When beta-SbO2 [C2/c] (-0.8% uniaxial strain along [001]) is calculated with PBEsol+D3(BJ), the electron effective mass is 0.78 mₑ.